Simulation summary

At the r²SCAN+rVV10 level, La2FeTe4 (Pbam) (remark: without spin-orbit coupling) shows a calculated electronic band gap of 0.1 eV.
At the DFT-HSE06 level, YZrIrO6 (Pca21) shows a calculated electronic band gap of 1.6 eV.
According to r²SCAN+U, MgTi5O10 (No. 4) has a calculated electronic band gap of 0.7 eV.
At the DFT-HSE06 level, BeMnAlBO6 (P21/c) shows a calculated electronic band gap of 3.1 eV.
At the r²SCAN+rVV10 level, MgRh3Sb4 (No. 164) (ISPIN = 1) shows a calculated electronic band gap of 0.0 eV.
At the DFT-r2SCAN level, Pd6Bi (No. 166) shows a calculated electronic band gap of 0.0 eV.
According to r²SCAN+rVV10, CoNi2Zn2P2S2 (R-3m) has a calculated electronic band gap of 0.0 eV.
According to DD-RSH-CAM with spin-orbit coupling, Rb2GeF6 (No. 71) has a calculated electronic band gap of 10.5 eV.
According to r²SCAN+U, AlRuO4 (No. 13) has a calculated electronic band gap of 1.1 eV.
According to DFT-HSE06, SrSnN2 (R-3m) has a calculated electronic band gap of 2.2 eV.
According to r²SCAN+rVV10, monoclinic Se (No. 14) (ISPIN = 1) has a calculated electronic band gap of 1.6 eV. Experiment gives Se (β, P21/c) a band gap of 1.74 eV.
At the DFT-r2SCAN level, ReMn3C (Pm-3m) shows a calculated electronic band gap of 0.0 eV.
At the DFT-r2SCAN level, Al2TaO5 (No. 1) shows a calculated electronic band gap of 1.7 eV.
At the DFT-HSE06 level, ordered K0.5Li0.5O (No. 194) shows a calculated electronic band gap of 3.5 eV.
According to DFT-HSE06, Li5InTe4 (No. 111) has a calculated electronic band gap of 1.4 eV.
At the GW (G0W0 from r²SCAN) level, Li3MoO5 (R-3m) shows a calculated electronic band gap of 5.4 eV.
At the DFT-r2SCAN level, Cr2W2O9 (No. 15) shows a calculated electronic band gap of 0.3 eV.
According to DFT-HSE06, CsPbBi (No. 20) has a calculated electronic band gap of 1.3 eV.
According to DFT-HSE06, Zn3(PO4)2 (No. 41) has a calculated electronic band gap of 5.3 eV.
According to GW (G0W0 from r²SCAN), Al2WO6 (No. 60) (start: r²SCAN) has a calculated electronic band gap of 4.5 eV.
According to r²SCAN+rVV10, NiSe (No. 129) has a calculated electronic band gap of 0.0 eV.
At the DFT-r2SCAN level, TiTa7Fe4Ir6Sn8 (No. 115) shows a calculated electronic band gap of 0.0 eV.
According to r²SCAN+U, YNiNbO5 (Pc) has a calculated electronic band gap of 1.5 eV.
At the DFT-HSE06 level, alpha-MnTe shows a calculated electronic band gap of 1.3 eV. As measured, it has an optical gap of 1.3 eV (B8).